Relaxed structures from a DFT study of the reaction NH3 → NH2* + H* (dissociative adsorption) on bare anatase TiO2(101)

They can include metastable forms, forms that only their symmetry keeps from distorting, and reference structures, such as a clean host or a free molecule. Many lattices were held, and may come from another functional. Learned potentials proposed many of the starting structures, and made any amorphous part.

A slab (3 H, 1 N, 96 O and 48 Ti atoms), relaxed in r2SCAN+rVV10 with the first 36 atoms held:
148
Lattice="11.3252 0 0 0 10.2475 0 0 0 27.5" pbc="T T F"
O 3.773 1.525 6
O 7.548 1.525 6
O 11.323 1.525 6
O 1.885 6.649 6
O 5.661 6.649 6
O 9.436 6.649 6
O 1.886 3.627 6.66
O 5.661 3.627 6.66
O 9.436 3.627 6.66
O 3.773 8.751 6.66
O 7.548 8.751 6.66
O 11.323 8.751 6.66
Ti 3.774 3.12 6.878
Ti 7.549 3.12 6.878
Ti 11.324 3.12 6.878
Ti 1.886 8.243 6.878
Ti 5.661 8.243 6.878
Ti 9.436 8.243 6.878
Ti 3.773 0.345 7.408
Ti 7.548 0.345 7.408
Ti 11.323 0.345 7.408
O 3.773 5.083 7.402
O 7.548 5.083 7.402
O 11.323 5.083 7.402
Ti 1.885 5.469 7.408
Ti 5.66 5.469 7.408
Ti 9.435 5.469 7.408
O 1.886 10.207 7.402
O 5.661 10.207 7.402
O 9.436 10.207 7.402
O 3.773 2.171 8.378
O 7.549 2.171 8.378
O 11.324 2.171 8.378
O 1.886 7.295 8.378
O 5.661 7.295 8.378
O 9.436 7.295 8.378
O 1.885 5.044 9.449
O 5.661 5.044 9.45
O 9.435 5.043 9.448
O 0 10.163 9.451
O 3.773 10.16 9.462
O 7.546 10.163 9.452
Ti 3.773 1.654 10.321
Ti 7.547 1.671 10.323
Ti 11.323 1.671 10.323
Ti 1.887 6.797 10.319
Ti 5.66 6.797 10.32
Ti 9.436 6.798 10.321
O 1.887 2.068 10.371
O 5.659 2.068 10.371
O 9.435 2.069 10.368
O 3.773 7.197 10.373
O 7.547 7.197 10.371
O 11.324 7.196 10.371
O 3.773 3.567 10.934
O 7.547 3.565 10.937
O 11.323 3.565 10.937
O 9.436 8.69 10.948
Ti 1.89 3.947 10.984
Ti 5.655 3.948 10.986
Ti 9.435 3.951 10.984
O 1.886 8.689 10.953
O 5.66 8.689 10.954
Ti 0 9.078 10.993
Ti 3.774 9.07 11.022
Ti 7.548 9.078 10.994
O 7.548 0.612 11.844
O 11.322 0.611 11.843
O 1.891 5.736 11.844
O 5.655 5.736 11.844
O 9.436 5.735 11.839
O 3.773 0.609 11.853
O 1.889 3.533 12.949
O 5.656 3.533 12.95
O 9.433 3.534 12.952
O 3.773 8.647 12.996
O 0.003 8.657 12.966
O 7.542 8.657 12.966
Ti 3.772 0.165 13.823
Ti 7.546 0.194 13.819
Ti 11.321 0.193 13.817
Ti 1.889 5.326 13.798
Ti 5.659 5.325 13.801
Ti 9.435 5.321 13.805
O 1.885 0.574 13.859
O 5.658 0.575 13.861
O 9.434 0.576 13.859
O 3.773 5.705 13.881
O 7.547 5.71 13.856
O 11.324 5.71 13.855
O 3.771 2.074 14.432
O 7.547 2.072 14.428
O 11.321 2.073 14.424
O 9.435 7.201 14.428
Ti 1.891 2.466 14.463
Ti 5.653 2.468 14.467
Ti 9.435 2.476 14.474
O 1.885 7.192 14.463
O 5.66 7.192 14.463
Ti 7.548 7.601 14.489
Ti 11.323 7.599 14.488
Ti 3.774 7.584 14.574
O 1.874 4.223 15.334
O 5.671 4.224 15.336
O 9.435 4.229 15.341
O 0 9.36 15.359
O 3.772 9.365 15.381
O 7.543 9.36 15.36
O 1.876 1.98 16.419
O 5.659 1.981 16.42
O 9.435 1.981 16.427
O 7.568 7.117 16.433
O 11.3 7.118 16.432
O 3.773 7.12 16.502
Ti 1.885 3.837 17.335
Ti 5.656 3.832 17.348
O 3.772 4.233 17.335
Ti 9.432 3.807 17.383
O 7.551 4.202 17.366
O 11.316 4.202 17.368
Ti 0.002 8.946 17.402
Ti 3.77 8.91 17.421
Ti 7.54 8.945 17.404
O 1.885 9.335 17.419
O 5.657 9.332 17.418
O 9.435 9.334 17.409
Ti 9.434 1.038 17.928
Ti 1.895 1.057 17.928
Ti 5.647 1.054 17.927
Ti 7.56 6.161 17.922
Ti 11.308 6.161 17.921
O 1.855 5.657 18.132
O 5.687 5.656 18.142
Ti 3.773 6.131 18.09
O 0.002 0.546 18.16
O 3.771 0.548 18.163
O 7.542 0.545 18.157
O 9.434 5.645 18.167
O 9.432 2.642 18.802
O 1.929 2.677 18.788
O 5.629 2.67 18.789
O 0 7.758 18.807
O 7.544 7.758 18.809
O 3.769 7.787 18.87
H 3.203 4.248 20.05
N 3.732 5.119 20.117
H 4.664 4.879 20.44
H 3.292 5.708 20.818

A slab (3 H, 1 N, 96 O and 48 Ti atoms), relaxed in r2SCAN+rVV10 with the first 36 atoms held:
148
Lattice="11.3252 0 0 0 10.2475 0 0 0 27.5" pbc="T T F"
O 3.773 1.525 6
O 7.548 1.525 6
O 11.323 1.525 6
O 1.885 6.649 6
O 5.661 6.649 6
O 9.436 6.649 6
O 1.886 3.627 6.66
O 5.661 3.627 6.66
O 9.436 3.627 6.66
O 3.773 8.751 6.66
O 7.548 8.751 6.66
O 11.323 8.751 6.66
Ti 3.774 3.12 6.878
Ti 7.549 3.12 6.878
Ti 11.324 3.12 6.878
Ti 1.886 8.243 6.878
Ti 5.661 8.243 6.878
Ti 9.436 8.243 6.878
Ti 3.773 0.345 7.408
Ti 7.548 0.345 7.408
Ti 11.323 0.345 7.408
O 3.773 5.083 7.402
O 7.548 5.083 7.402
O 11.323 5.083 7.402
Ti 1.885 5.469 7.408
Ti 5.66 5.469 7.408
Ti 9.435 5.469 7.408
O 1.886 10.207 7.402
O 5.661 10.207 7.402
O 9.436 10.207 7.402
O 3.773 2.171 8.378
O 7.549 2.171 8.378
O 11.324 2.171 8.378
O 1.886 7.295 8.378
O 5.661 7.295 8.378
O 9.436 7.295 8.378
O 1.885 5.045 9.45
O 5.662 5.045 9.45
O 9.436 5.043 9.448
O -0.001 10.162 9.452
O 3.775 10.159 9.468
O 7.548 10.162 9.454
Ti 3.777 1.633 10.315
Ti 7.546 1.67 10.323
Ti 11.322 1.672 10.322
Ti 1.891 6.808 10.308
Ti 5.66 6.799 10.32
Ti 9.436 6.799 10.32
O 1.887 2.068 10.368
O 5.661 2.066 10.371
O 9.436 2.069 10.368
O 0.001 7.196 10.372
O 3.773 7.197 10.379
O 7.549 7.197 10.373
O -0.001 3.564 10.939
O 3.774 3.569 10.93
O 7.548 3.565 10.938
Ti 1.898 3.935 10.975
Ti 5.651 3.946 10.983
Ti 9.435 3.95 10.982
O 1.886 8.688 10.955
O 5.663 8.688 10.959
O 9.437 8.689 10.951
Ti -0.001 9.078 10.994
Ti 7.548 9.078 10.998
Ti 3.776 9.063 11.072
O 7.551 0.612 11.847
O 11.323 0.611 11.845
O 1.897 5.74 11.843
O 5.654 5.737 11.844
O 9.438 5.736 11.84
O 3.771 0.618 11.858
O 1.891 3.536 12.948
O 5.654 3.535 12.947
O 9.434 3.536 12.952
O 0.002 8.657 12.97
O 3.773 8.657 13.005
O 7.549 8.658 12.974
Ti 1.898 5.364 13.749
Ti 3.781 0.133 13.827
Ti 7.544 0.195 13.821
Ti 11.315 0.197 13.817
Ti 5.661 5.331 13.797
Ti 9.437 5.327 13.801
O 1.886 0.578 13.866
O 5.661 0.577 13.859
O 9.434 0.577 13.862
O 0.003 5.719 13.853
O 3.773 5.702 13.903
O 7.552 5.713 13.858
O 3.77 2.082 14.44
O 7.549 2.074 14.429
O 11.322 2.074 14.424
Ti 1.9 2.448 14.442
O 9.437 7.201 14.439
Ti 5.648 2.471 14.462
Ti 9.433 2.48 14.471
O 1.887 7.195 14.472
O 5.666 7.195 14.459
Ti 7.548 7.602 14.499
Ti 11.323 7.603 14.492
Ti 3.783 7.558 14.697
O 1.866 4.24 15.325
O 5.684 4.227 15.331
O 9.445 4.233 15.339
O 3.782 9.385 15.395
O 7.546 9.362 15.369
O 11.323 9.366 15.363
O 1.858 2.013 16.442
O 5.66 1.986 16.414
O 9.441 1.986 16.429
O 7.559 7.118 16.448
O 11.286 7.13 16.443
O 3.804 7.149 16.528
Ti 1.918 3.96 17.205
Ti 5.667 3.844 17.338
O 3.778 4.263 17.302
Ti 9.442 3.818 17.375
O 0 4.212 17.366
O 7.559 4.215 17.352
Ti 3.795 8.853 17.436
Ti 7.538 8.95 17.411
Ti 11.312 8.956 17.401
O 5.663 9.328 17.449
O 9.447 9.345 17.421
O 1.892 9.38 17.388
Ti 1.916 0.997 17.882
Ti 5.645 1.063 17.923
Ti 9.435 1.055 17.934
Ti 7.561 6.167 17.945
Ti 11.301 6.176 17.936
O 7.548 0.557 18.147
O 1.849 5.676 18.107
O 0.024 0.569 18.169
O 3.769 0.571 18.169
O 5.702 5.641 18.199
O 9.436 5.648 18.184
Ti 3.799 6.041 18.405
O 2.013 2.729 18.845
O 5.632 2.676 18.778
O 9.439 2.655 18.802
O 0.014 7.78 18.811
O 7.563 7.771 18.818
O 3.733 7.815 18.911
H 2.671 3.118 19.456
N 3.715 5.109 20.091
H 4.543 4.702 20.513
H 3.056 5.383 20.811

A slab (3 H, 1 N, 96 O and 48 Ti atoms), relaxed in r2SCAN+rVV10 with the first 36 atoms held:
148
Lattice="11.3252 0 0 0 10.2475 0 0 0 27.5" pbc="T T F"
O 3.773 1.525 6
O 7.548 1.525 6
O 11.323 1.525 6
O 1.885 6.649 6
O 5.661 6.649 6
O 9.436 6.649 6
O 1.886 3.627 6.66
O 5.661 3.627 6.66
O 9.436 3.627 6.66
O 3.773 8.751 6.66
O 7.548 8.751 6.66
O 11.323 8.751 6.66
Ti 3.774 3.12 6.878
Ti 7.549 3.12 6.878
Ti 11.324 3.12 6.878
Ti 1.886 8.243 6.878
Ti 5.661 8.243 6.878
Ti 9.436 8.243 6.878
Ti 3.773 0.345 7.408
Ti 7.548 0.345 7.408
Ti 11.323 0.345 7.408
O 3.773 5.083 7.402
O 7.548 5.083 7.402
O 11.323 5.083 7.402
Ti 1.885 5.469 7.408
Ti 5.66 5.469 7.408
Ti 9.435 5.469 7.408
O 1.886 10.207 7.402
O 5.661 10.207 7.402
O 9.436 10.207 7.402
O 3.773 2.171 8.378
O 7.549 2.171 8.378
O 11.324 2.171 8.378
O 1.886 7.295 8.378
O 5.661 7.295 8.378
O 9.436 7.295 8.378
O 1.887 5.042 9.449
O 5.662 5.042 9.45
O 9.436 5.041 9.448
O 0 10.162 9.451
O 3.773 10.158 9.46
O 7.548 10.162 9.452
Ti -0.001 1.668 10.322
Ti 3.774 1.656 10.321
Ti 7.549 1.669 10.322
Ti 1.889 6.797 10.319
Ti 5.66 6.796 10.321
Ti 9.438 6.796 10.321
O 1.887 2.066 10.371
O 5.661 2.066 10.37
O 9.437 2.068 10.369
O -0.001 7.195 10.37
O 3.774 7.195 10.374
O 7.548 7.196 10.37
O 0 3.564 10.938
O 3.774 3.564 10.936
O 7.549 3.564 10.938
O 9.436 8.688 10.949
Ti 1.89 3.947 10.984
Ti 5.658 3.947 10.985
Ti 9.437 3.949 10.985
O 1.887 8.687 10.953
O 5.661 8.687 10.953
Ti 3.773 9.071 11.02
Ti 7.547 9.075 10.992
Ti 11.323 9.075 10.992
O 7.551 0.609 11.844
O 11.323 0.609 11.844
O 1.891 5.734 11.843
O 5.657 5.734 11.844
O 9.436 5.732 11.84
O 3.774 0.606 11.85
O 1.89 3.529 12.949
O 5.659 3.529 12.95
O 9.436 3.529 12.953
O 3.775 8.643 12.993
O 0.003 8.653 12.964
O 7.545 8.652 12.963
Ti 3.774 0.159 13.823
Ti 7.547 0.19 13.815
Ti 11.323 0.188 13.817
Ti 1.891 5.321 13.799
Ti 5.662 5.32 13.803
Ti 9.438 5.315 13.806
O 1.888 0.569 13.861
O 5.66 0.569 13.862
O 9.437 0.571 13.863
O 0 5.704 13.856
O 3.774 5.699 13.88
O 7.549 5.704 13.855
O 3.774 2.069 14.43
O 7.549 2.068 14.426
O 11.324 2.069 14.425
O 9.437 7.195 14.428
Ti 1.89 2.462 14.464
Ti 5.652 2.464 14.467
Ti 9.434 2.47 14.474
O 1.887 7.187 14.461
O 5.662 7.187 14.46
Ti 7.549 7.595 14.485
Ti 11.323 7.594 14.485
Ti 3.774 7.578 14.57
O 1.877 4.219 15.335
O 5.671 4.219 15.337
O 9.436 4.225 15.342
O 0.002 9.353 15.358
O 3.774 9.359 15.378
O 7.548 9.352 15.357
O 1.881 1.975 16.419
O 5.664 1.975 16.42
O 9.439 1.974 16.427
O 7.571 7.108 16.429
O 11.301 7.11 16.429
O 3.777 7.112 16.499
Ti 1.889 3.828 17.338
O 3.775 4.224 17.338
Ti 5.66 3.823 17.351
Ti 9.436 3.799 17.384
O 7.554 4.195 17.366
O 11.319 4.194 17.365
Ti 0.006 8.938 17.4
Ti 3.774 8.902 17.418
Ti 7.544 8.937 17.399
O 1.889 9.328 17.411
O 5.66 9.324 17.414
O 9.438 9.326 17.405
Ti 1.899 1.048 17.927
Ti 5.652 1.044 17.926
Ti 9.438 1.03 17.927
Ti 7.562 6.154 17.919
Ti 11.311 6.153 17.918
O 5.69 5.648 18.143
O 1.858 5.651 18.128
Ti 3.775 6.125 18.087
O 0.005 0.536 18.162
O 3.775 0.54 18.162
O 7.546 0.535 18.158
O 9.437 5.636 18.171
O 9.437 2.632 18.802
O 1.931 2.667 18.789
O 5.632 2.659 18.789
O 0.005 7.75 18.805
O 7.549 7.751 18.804
O 3.773 7.781 18.867
H 3.286 4.211 20.04
N 3.724 5.129 20.12
H 4.654 4.991 20.502
H 3.186 5.681 20.781

A slab (3 H, 1 N, 96 O and 48 Ti atoms), relaxed in r2SCAN+rVV10 with the first 36 atoms held:
148
Lattice="11.3252 0 0 0 10.2475 0 0 0 27.5" pbc="T T F"
O 3.773 1.525 6
O 7.548 1.525 6
O 11.323 1.525 6
O 1.886 6.649 6
O 5.661 6.649 6
O 9.436 6.649 6
O 1.886 3.627 6.66
O 5.661 3.627 6.66
O 9.436 3.627 6.66
O 3.773 8.751 6.66
O 7.548 8.751 6.66
O 11.323 8.751 6.66
Ti 3.774 3.12 6.878
Ti 7.549 3.12 6.878
Ti 11.324 3.12 6.878
Ti 1.886 8.243 6.878
Ti 5.661 8.243 6.878
Ti 9.436 8.243 6.878
Ti 3.773 0.345 7.408
Ti 7.548 0.345 7.408
Ti 11.323 0.345 7.408
O 3.773 5.083 7.402
O 7.548 5.083 7.402
O 11.324 5.083 7.402
Ti 1.885 5.469 7.408
Ti 5.66 5.469 7.408
Ti 9.435 5.469 7.408
O 1.886 10.207 7.402
O 5.661 10.207 7.402
O 9.436 10.207 7.402
O 3.774 2.171 8.378
O 7.549 2.171 8.378
O 11.324 2.171 8.378
O 1.886 7.295 8.378
O 5.661 7.295 8.378
O 9.436 7.295 8.378
O 3.773 10.166 9.45
O 7.549 10.165 9.449
O 1.887 5.035 9.459
O 5.66 5.038 9.451
O 9.438 5.038 9.451
O 11.324 10.166 9.45
Ti 0.001 1.672 10.321
Ti 3.773 1.674 10.32
Ti 7.55 1.673 10.32
Ti 1.887 6.78 10.321
Ti 5.662 6.794 10.322
Ti 9.438 6.793 10.322
O 1.887 2.072 10.372
O 5.661 2.072 10.368
O 9.437 2.072 10.37
O 0 7.191 10.369
O 3.773 7.191 10.369
O 7.549 7.194 10.366
O 7.549 3.564 10.95
O 1.886 8.687 10.938
O 5.661 8.688 10.94
O 9.437 8.688 10.941
O 0 3.563 10.954
O 3.774 3.563 10.954
Ti 1.886 3.948 11.019
Ti 5.661 3.953 10.991
Ti 9.437 3.952 10.992
Ti 0.002 9.072 10.986
Ti 3.769 9.072 10.984
Ti 7.548 9.073 10.984
O 0.005 0.61 11.844
O 3.769 0.611 11.844
O 7.55 0.609 11.84
O 1.886 5.73 11.849
O 5.663 5.733 11.843
O 9.435 5.733 11.843
O 1.887 3.52 12.993
O 5.658 3.529 12.964
O 9.441 3.529 12.965
O 0.003 8.653 12.952
O 3.771 8.653 12.951
O 7.55 8.652 12.953
Ti 0.002 0.195 13.804
Ti 3.77 0.196 13.801
Ti 7.548 0.193 13.805
Ti 1.887 5.285 13.823
Ti 5.665 5.313 13.816
Ti 9.439 5.312 13.818
O 1.887 0.575 13.88
O 5.661 0.58 13.855
O 9.438 0.581 13.855
O 0.001 5.694 13.858
O 3.773 5.694 13.856
O 7.55 5.695 13.859
O 7.549 2.071 14.43
O 1.888 7.192 14.434
O 5.663 7.191 14.428
O 9.437 7.192 14.429
O 0 2.064 14.461
O 3.774 2.063 14.461
Ti 5.66 2.472 14.485
Ti 9.435 2.47 14.485
Ti 0.005 7.587 14.468
Ti 3.768 7.584 14.464
Ti 7.55 7.596 14.473
Ti 1.885 2.458 14.569
O 3.785 9.341 15.336
O 7.551 9.347 15.341
O 11.313 9.343 15.338
O 1.887 4.236 15.377
O 5.657 4.23 15.357
O 9.439 4.23 15.358
O 5.686 1.987 16.43
O 9.418 1.984 16.43
O 3.781 7.096 16.42
O 7.549 7.096 16.427
O 11.323 7.097 16.421
O 1.885 1.989 16.501
Ti 3.774 8.951 17.339
O 1.886 9.348 17.34
Ti 1.888 3.776 17.421
Ti 5.655 3.814 17.401
Ti 9.442 3.813 17.401
O 0 4.199 17.414
O 3.772 4.203 17.413
O 7.548 4.201 17.404
Ti 0.002 8.945 17.354
Ti 7.551 8.921 17.384
O 5.668 9.316 17.367
O 9.432 9.317 17.367
Ti 5.676 1.029 17.919
Ti 9.424 1.028 17.92
Ti 0.01 6.165 17.926
Ti 3.762 6.17 17.928
Ti 7.549 6.152 17.928
O 3.804 0.525 18.129
O 11.296 0.523 18.147
Ti 1.885 0.999 18.085
O 7.55 0.511 18.17
O 1.887 5.662 18.163
O 5.656 5.659 18.162
O 9.441 5.656 18.16
O 5.656 2.625 18.806
O 9.437 2.625 18.806
O 0.028 7.78 18.791
O 3.732 7.789 18.79
O 7.551 7.755 18.802
O 1.889 2.657 18.868
H 2.382 9.342 20.046
N 1.948 0.014 20.123
H 1.022 10.131 20.518
H 2.496 0.571 20.772

A slab (3 H, 1 N, 96 O and 48 Ti atoms), relaxed in r2SCAN+rVV10 with the first 36 atoms held:
148
Lattice="11.3252 0 0 0 10.2475 0 0 0 27.5" pbc="T T F"
O 3.773 1.525 6
O 7.548 1.525 6
O 11.323 1.525 6
O 1.885 6.649 6
O 5.661 6.649 6
O 9.436 6.649 6
O 1.886 3.627 6.66
O 5.661 3.627 6.66
O 9.436 3.627 6.66
O 3.773 8.751 6.66
O 7.548 8.751 6.66
O 11.323 8.751 6.66
Ti 3.774 3.12 6.878
Ti 7.549 3.12 6.878
Ti 11.324 3.12 6.878
Ti 1.886 8.243 6.878
Ti 5.661 8.243 6.878
Ti 9.436 8.243 6.878
Ti 3.773 0.345 7.408
Ti 7.548 0.345 7.408
Ti 11.323 0.345 7.408
O 3.773 5.083 7.402
O 7.548 5.083 7.402
O 11.323 5.083 7.402
Ti 1.885 5.469 7.408
Ti 5.66 5.469 7.408
Ti 9.435 5.469 7.408
O 1.886 10.207 7.402
O 5.661 10.207 7.402
O 9.436 10.207 7.402
O 3.773 2.171 8.378
O 7.549 2.171 8.378
O 11.324 2.171 8.378
O 1.886 7.295 8.378
O 5.661 7.295 8.378
O 9.436 7.295 8.378
O 7.549 10.166 9.448
O 1.886 5.034 9.466
O 5.66 5.038 9.452
O 9.438 5.038 9.452
O 3.775 10.167 9.45
O 11.323 10.168 9.451
Ti 3.775 1.672 10.32
Ti 7.549 1.672 10.32
Ti 11.324 1.671 10.32
Ti 1.887 6.77 10.304
Ti 5.661 6.795 10.322
Ti 9.439 6.795 10.322
O 1.887 2.073 10.375
O 5.661 2.071 10.371
O 9.437 2.071 10.372
O 0.001 7.19 10.371
O 3.771 7.19 10.372
O 7.549 7.193 10.369
O 7.549 3.565 10.949
O 1.886 8.69 10.931
O 5.66 8.689 10.937
O 9.438 8.689 10.937
O 3.774 3.563 10.957
O 11.324 3.563 10.957
Ti 1.886 3.927 11.048
Ti 5.661 3.953 10.994
Ti 9.437 3.952 10.994
Ti 0.006 9.07 10.988
Ti 3.765 9.071 10.987
Ti 7.548 9.072 10.984
O 0.013 0.614 11.846
O 3.76 0.615 11.845
O 7.549 0.61 11.839
O 5.663 5.735 11.844
O 9.436 5.734 11.844
O 1.885 5.736 11.851
O 0.001 8.662 12.95
O 3.773 8.661 12.95
O 1.887 3.529 13.012
O 5.658 3.532 12.966
O 9.441 3.532 12.966
O 7.55 8.656 12.951
Ti 3.779 0.202 13.803
Ti 7.548 0.199 13.803
Ti 11.319 0.202 13.803
Ti 1.887 5.293 13.766
Ti 5.662 5.321 13.814
Ti 9.439 5.32 13.814
O 1.887 0.584 13.915
O 5.661 0.589 13.853
O 9.437 0.589 13.853
O 0.002 5.699 13.86
O 3.771 5.698 13.859
O 7.55 5.701 13.859
O 7.549 2.075 14.435
O 1.887 7.21 14.412
O 5.661 7.196 14.426
O 9.438 7.197 14.425
O 3.776 2.07 14.473
O 11.324 2.07 14.473
Ti 5.661 2.48 14.492
Ti 9.434 2.479 14.492
Ti 0.01 7.594 14.469
Ti 3.763 7.593 14.468
Ti 7.549 7.6 14.472
Ti 1.886 2.414 14.659
O 3.795 9.351 15.334
O 7.549 9.355 15.336
O 11.303 9.351 15.334
O 5.662 4.237 15.357
O 9.436 4.237 15.357
O 1.886 4.285 15.387
O 5.683 1.994 16.439
O 9.416 1.995 16.439
O 0.011 7.113 16.418
O 3.762 7.112 16.418
O 7.55 7.109 16.426
O 1.886 2.077 16.556
Ti 1.887 3.851 17.249
Ti 3.781 8.963 17.349
O 1.887 9.379 17.322
Ti 5.655 3.829 17.399
Ti 9.443 3.83 17.398
O 3.774 4.23 17.394
O 7.549 4.215 17.404
O 11.324 4.231 17.393
Ti 7.549 8.938 17.379
Ti 11.316 8.964 17.35
O 5.67 9.339 17.352
O 9.427 9.339 17.351
Ti 5.677 1.045 17.935
Ti 9.422 1.045 17.935
Ti 0.009 6.19 17.93
Ti 3.764 6.19 17.931
Ti 7.549 6.168 17.928
O 3.811 0.527 18.18
O 7.549 0.526 18.183
O 11.287 0.527 18.179
O 1.886 5.681 18.174
O 5.659 5.672 18.162
O 9.439 5.671 18.162
Ti 1.887 0.838 18.342
O 5.651 2.65 18.811
O 9.448 2.65 18.81
O 3.774 7.802 18.783
O 7.549 7.774 18.798
O 11.323 7.802 18.783
O 1.885 2.747 18.913
H 1.887 2.991 19.841
N 1.886 0.166 20.103
H 1.052 10.092 20.58
H 2.719 10.073 20.569

A slab (3 H, 1 N, 96 O and 48 Ti atoms), relaxed in r2SCAN+rVV10 with the first 36 atoms held:
148
Lattice="11.3252 0 0 0 10.2475 0 0 0 27.5" pbc="T T F"
O 3.773 1.525 6
O 7.548 1.525 6
O 11.323 1.525 6
O 1.885 6.649 6
O 5.661 6.649 6
O 9.436 6.649 6
O 1.886 3.627 6.66
O 5.661 3.627 6.66
O 9.436 3.627 6.66
O 3.773 8.751 6.66
O 7.548 8.751 6.66
O 11.323 8.751 6.66
Ti 3.774 3.12 6.878
Ti 7.549 3.12 6.878
Ti 11.324 3.12 6.878
Ti 1.886 8.243 6.878
Ti 5.661 8.243 6.878
Ti 9.436 8.243 6.878
Ti 3.773 0.345 7.408
Ti 7.548 0.345 7.408
Ti 11.323 0.345 7.408
O 3.773 5.083 7.402
O 7.548 5.083 7.402
O 11.323 5.083 7.402
Ti 1.885 5.469 7.408
Ti 5.66 5.469 7.408
Ti 9.435 5.469 7.408
O 1.886 10.207 7.402
O 5.661 10.207 7.402
O 9.436 10.207 7.402
O 3.773 2.171 8.378
O 7.549 2.171 8.378
O 11.324 2.171 8.378
O 1.886 7.295 8.378
O 5.661 7.295 8.378
O 9.436 7.295 8.378
O 1.885 5.044 9.449
O 5.662 5.044 9.449
O 9.436 5.042 9.448
O 0 10.161 9.452
O 3.775 10.158 9.468
O 7.548 10.161 9.454
Ti 3.777 1.631 10.315
Ti 7.545 1.669 10.323
Ti 11.322 1.67 10.321
Ti 1.892 6.806 10.307
Ti 5.661 6.798 10.32
Ti 9.437 6.797 10.32
O 1.887 2.066 10.368
O 5.66 2.064 10.37
O 9.436 2.067 10.369
O 0.001 7.194 10.372
O 3.773 7.195 10.38
O 7.549 7.196 10.373
O -0.001 3.563 10.938
O 3.773 3.568 10.929
O 7.548 3.563 10.937
Ti 1.897 3.934 10.974
Ti 5.65 3.944 10.982
Ti 9.435 3.948 10.982
O 1.885 8.687 10.953
O 5.662 8.687 10.958
O 9.437 8.689 10.95
Ti 7.547 9.077 10.997
Ti 11.323 9.076 10.994
Ti 3.775 9.062 11.071
O 7.55 0.61 11.847
O 11.323 0.609 11.845
O 1.895 5.739 11.842
O 5.655 5.735 11.843
O 9.437 5.734 11.84
O 3.77 0.616 11.857
O 1.891 3.534 12.948
O 5.654 3.532 12.946
O 9.434 3.532 12.951
O 0.003 8.655 12.968
O 3.774 8.654 13.004
O 7.548 8.656 12.972
Ti 1.899 5.361 13.749
Ti 3.779 0.128 13.827
Ti 7.542 0.193 13.82
Ti 11.314 0.193 13.816
Ti 5.662 5.327 13.795
Ti 9.437 5.324 13.8
O 1.885 0.574 13.868
O 5.659 0.573 13.86
O 9.433 0.573 13.863
O 0.002 5.715 13.855
O 3.772 5.699 13.902
O 7.551 5.708 13.86
O 3.769 2.079 14.439
O 7.548 2.071 14.427
O 11.321 2.071 14.421
Ti 1.898 2.445 14.441
O 9.436 7.199 14.432
Ti 5.644 2.467 14.461
Ti 9.431 2.477 14.471
O 1.887 7.192 14.474
O 5.666 7.192 14.455
Ti 7.547 7.599 14.495
Ti 11.322 7.599 14.491
Ti 3.783 7.553 14.698
O 1.866 4.237 15.325
O 5.68 4.223 15.33
O 9.443 4.23 15.338
O 3.78 9.381 15.396
O 7.543 9.358 15.368
O 11.319 9.361 15.361
O 1.855 2.009 16.44
O 5.66 1.981 16.414
O 9.441 1.983 16.429
O 7.561 7.116 16.444
O 11.278 7.127 16.44
O 3.813 7.145 16.527
Ti 1.916 3.957 17.204
Ti 5.668 3.841 17.334
O 3.775 4.255 17.311
Ti 9.443 3.813 17.375
O 7.558 4.209 17.352
O 11.321 4.207 17.366
Ti 3.791 8.851 17.436
Ti 7.535 8.947 17.408
Ti 11.308 8.951 17.398
O 9.444 9.341 17.419
O 1.888 9.376 17.381
O 5.659 9.323 17.454
Ti 1.912 0.992 17.879
Ti 5.643 1.061 17.924
Ti 9.433 1.051 17.934
Ti 7.56 6.164 17.94
Ti 11.298 6.172 17.933
O 7.545 0.553 18.145
O 1.846 5.674 18.096
O 0.02 0.564 18.168
O 3.765 0.568 18.169
O 5.701 5.642 18.18
O 9.435 5.644 18.183
Ti 3.797 6.039 18.402
O 2 2.723 18.844
O 5.63 2.674 18.778
O 9.437 2.65 18.802
O 0.013 7.776 18.809
O 7.563 7.767 18.814
O 3.708 7.811 18.91
H 2.645 3.107 19.469
N 3.743 5.118 20.091
H 4.549 4.629 20.466
H 3.145 5.436 20.846
